r²SCAN+rVV10 predicts that Ba<sub>5</sub>In<sub>4</sub>Te<sub>4</sub>Se<sub>7</sub> in Imm2 has a spontaneous polarization of 15.9 μC/cm2, an upper bound on the polarization switching barrier of 128 meV atom⁻¹, a potential-well depth of the polar phase (upper limit) of 128 meV atom⁻¹, an upper limit on the intrinsic ferroelectric switching field E<sub>sw</sub> of 64.5 MV/cm and an energy of the nonpolar reference structure relative to the polar phase of 128 meV atom⁻¹.
r2SCAN meta-GGA gives barytocalcite Ba<sub>0.5</sub>Ca<sub>0.5</sub>CO<sub>3</sub> a spontaneous polarization of 0.0 μC/cm2.
r²SCAN+rVV10 predicts that SrBi<sub>2</sub>Ta<sub>2</sub>O<sub>9</sub> in Cmc2<sub>1</sub> has a spontaneous polarization of 7.6 μC/cm2, an upper bound on the polarization switching barrier of 10.9 meV atom⁻¹, a potential-well depth of the polar phase (upper limit) of 10.9 meV atom⁻¹, an upper limit on the intrinsic ferroelectric switching field E<sub>sw</sub> of 25.0 MV/cm and an energy of the nonpolar reference structure relative to the polar phase of 10.9 meV atom⁻¹. When it is measured, the spontaneous polarisation is 5.8 μC/cm² (ceramic, 298 K).
r2SCAN meta-GGA gives NaCdPO<sub>4</sub> in Pnma a spontaneous polarization of 0.0 μC/cm2.
r2SCAN meta-GGA gives CaAlPO in Pmc2<sub>1</sub> a spontaneous polarization of 45.5 μC/cm2, an upper bound on the polarization switching barrier of 172 meV atom⁻¹, a potential-well depth of the polar phase (upper limit) of 172 meV atom⁻¹, an upper limit on the intrinsic ferroelectric switching field E<sub>sw</sub> of 53.5 MV/cm and an energy of the nonpolar reference structure relative to the polar phase of 172 meV atom⁻¹.
r2SCAN meta-GGA predicts that Ca<sub>2</sub>GaAlO<sub>5</sub> in Ima2 has a spontaneous polarization of 35.8 μC/cm2, an upper bound on the polarization switching barrier of 57.5 meV atom⁻¹, a potential-well depth of the polar phase (upper limit) of 57.5 meV atom⁻¹, an upper limit on the intrinsic ferroelectric switching field E<sub>sw</sub> of 34.8 MV/cm and an energy of the nonpolar reference structure relative to the polar phase of 57.5 meV atom⁻¹.
r2SCAN meta-GGA predicts that ScGaO<sub>3</sub> in P6<sub>3</sub>cm has a spontaneous polarization of 8.4 μC/cm2, an upper bound on the polarization switching barrier of 2.6 meV atom⁻¹, a potential-well depth of the polar phase (upper limit) of 2.6 meV atom⁻¹, an upper limit on the intrinsic ferroelectric switching field E<sub>sw</sub> of 7.0 MV/cm and an energy of the nonpolar reference structure relative to the polar phase of 2.6 meV atom⁻¹.
r²SCAN+U gives In2AlCrO6 in R3 a spontaneous polarization of 73.4 μC/cm2, an upper bound on the polarization switching barrier of 46.0 meV atom⁻¹, a potential-well depth of the polar phase (upper limit) of 40.5 meV atom⁻¹, an upper limit on the intrinsic ferroelectric switching field E<sub>sw</sub> of 25.6 MV/cm and an energy of the nonpolar reference structure relative to the polar phase of 40.5 meV atom⁻¹.
r2SCAN meta-GGA predicts that Sr2AgIrO6 in P-1 has a spontaneous polarization of 0.0 μC/cm2.
r2SCAN meta-GGA gives ZrO<sub>2</sub> in Pca2<sub>1</sub> a spontaneous polarization of 51.5 μC/cm2, an upper bound on the polarization switching barrier of 19.4 meV atom⁻¹, a potential-well depth of the polar phase (upper limit) of 9.9 meV atom⁻¹, an upper limit on the intrinsic ferroelectric switching field E<sub>sw</sub> of 18.8 MV/cm and an energy of the nonpolar reference structure relative to the polar phase of 9.9 meV atom⁻¹.
r2SCAN meta-GGA predicts that wurtzite MgS in P63mc has a spontaneous polarization of 54.4 μC/cm2, an upper bound on the polarization switching barrier of 39.2 meV atom⁻¹, a potential-well depth of the polar phase (upper limit) of -22.5 meV atom⁻¹, an upper limit on the intrinsic ferroelectric switching field E<sub>sw</sub> of 18.8 MV/cm and an energy of the nonpolar reference structure relative to the polar phase of 25.3 meV atom⁻¹.
r2SCAN meta-GGA predicts that Zn<sub>3</sub>Ga<sub>2</sub>Se<sub>6</sub> in R3 has a spontaneous polarization of 57.5 μC/cm2, an upper bound on the polarization switching barrier of 137 meV atom⁻¹, a potential-well depth of the polar phase (upper limit) of 137 meV atom⁻¹, an upper limit on the intrinsic ferroelectric switching field E<sub>sw</sub> of 39.3 MV/cm and an energy of the nonpolar reference structure relative to the polar phase of 137 meV atom⁻¹.
r2SCAN meta-GGA predicts that SrTi2O5 in C2 has a spontaneous polarization of 11.6 μC/cm2, an upper bound on the polarization switching barrier of 1.0 meV atom⁻¹, a potential-well depth of the polar phase (upper limit) of 1.0 meV atom⁻¹, an upper limit on the intrinsic ferroelectric switching field E<sub>sw</sub> of 1.8 MV/cm and an energy of the nonpolar reference structure relative to the polar phase of 1.0 meV atom⁻¹.
r²SCAN+rVV10 predicts that KYGeS₄ in P2₁ has a spontaneous polarization of 11.3 μC/cm2, an upper bound on the polarization switching barrier of 11.0 meV atom⁻¹, a potential-well depth of the polar phase (upper limit) of 11.0 meV atom⁻¹, an upper limit on the intrinsic ferroelectric switching field E<sub>sw</sub> of 9.7 MV/cm and an energy of the nonpolar reference structure relative to the polar phase of 11.0 meV atom⁻¹.
r²SCAN+rVV10 predicts that Mg<sub>3</sub>Al<sub>2</sub>Se<sub>6</sub> in R3 has a spontaneous polarization of 53.2 μC/cm2, an upper bound on the polarization switching barrier of 77.6 meV atom⁻¹, a potential-well depth of the polar phase (upper limit) of 60.8 meV atom⁻¹, an upper limit on the intrinsic ferroelectric switching field E<sub>sw</sub> of 33.5 MV/cm and an energy of the nonpolar reference structure relative to the polar phase of 60.8 meV atom⁻¹.
r²SCAN+rVV10 gives VOF3 in Cmc21 a spontaneous polarization of 77.2 μC/cm2, an upper bound on the polarization switching barrier of 57.5 meV atom⁻¹, a potential-well depth of the polar phase (upper limit) of 57.5 meV atom⁻¹, an upper limit on the intrinsic ferroelectric switching field E<sub>sw</sub> of 16.3 MV/cm and an energy of the nonpolar reference structure relative to the polar phase of 57.5 meV atom⁻¹.
r²SCAN+rVV10 predicts that Ba<sub>2</sub>YInS<sub>5</sub> in Cmc2<sub>1</sub> has a spontaneous polarization of 30.5 μC/cm2, an upper bound on the polarization switching barrier of 78.6 meV atom⁻¹, a potential-well depth of the polar phase (upper limit) of 78.6 meV atom⁻¹, an upper limit on the intrinsic ferroelectric switching field E<sub>sw</sub> of 55.7 MV/cm and an energy of the nonpolar reference structure relative to the polar phase of 78.6 meV atom⁻¹.
r2SCAN meta-GGA gives Tb3WO6(BO3) in P63 (remark: 4f levels left out) a spontaneous polarization of 49.1 μC/cm2, an upper bound on the polarization switching barrier of 52.0 meV atom⁻¹, a potential-well depth of the polar phase (upper limit) of 52.0 meV atom⁻¹, an upper limit on the intrinsic ferroelectric switching field E<sub>sw</sub> of 23.9 MV/cm and an energy of the nonpolar reference structure relative to the polar phase of 52.0 meV atom⁻¹.
r2SCAN meta-GGA predicts that Ba3Cu2Al2F16 in P21 has a spontaneous polarization of 10.7 μC/cm2, an upper bound on the polarization switching barrier of 28.3 meV atom⁻¹, a potential-well depth of the polar phase (upper limit) of 28.3 meV atom⁻¹, an upper limit on the intrinsic ferroelectric switching field E<sub>sw</sub> of 48.8 MV/cm and an energy of the nonpolar reference structure relative to the polar phase of 28.3 meV atom⁻¹.
r2SCAN meta-GGA predicts that RbBe<sub>2</sub>F<sub>5</sub> in C2 has a spontaneous polarization of 0.7 μC/cm2, an upper bound on the polarization switching barrier of 35.9 meV atom⁻¹, a potential-well depth of the polar phase (upper limit) of 35.9 meV atom⁻¹ and an energy of the nonpolar reference structure relative to the polar phase of 35.9 meV atom⁻¹.
r²SCAN+U predicts that Y<sub>2</sub>NiTiO<sub>6</sub> in R3 has a spontaneous polarization of 63.2 μC/cm2, an upper bound on the polarization switching barrier of 20.9 meV atom⁻¹, a potential-well depth of the polar phase (upper limit) of 20.9 meV atom⁻¹, an upper limit on the intrinsic ferroelectric switching field E<sub>sw</sub> of 8.0 MV/cm and an energy of the nonpolar reference structure relative to the polar phase of 20.9 meV atom⁻¹.
r²SCAN+U predicts that Ni<sub>2</sub>MnGeO<sub>6</sub> in R3 has a spontaneous polarization of 89.0 μC/cm2, an upper bound on the polarization switching barrier of 194 meV atom⁻¹, a potential-well depth of the polar phase (upper limit) of 79.7 meV atom⁻¹, an upper limit on the intrinsic ferroelectric switching field E<sub>sw</sub> of 112 MV/cm and an energy of the nonpolar reference structure relative to the polar phase of 79.7 meV atom⁻¹.
r2SCAN meta-GGA gives Bi<sub>3</sub>(O<sub>2</sub>)(PO<sub>4</sub>)<sub>3</sub> in C2 a spontaneous polarization of 0.9 μC/cm2, an upper bound on the polarization switching barrier of 17.9 meV atom⁻¹, a potential-well depth of the polar phase (upper limit) of 17.9 meV atom⁻¹ and an energy of the nonpolar reference structure relative to the polar phase of 17.9 meV atom⁻¹.
r²SCAN+rVV10 predicts that TlSbSe<sub>2</sub> in P2<sub>1</sub>/m has a spontaneous polarization of 0.0 μC/cm2.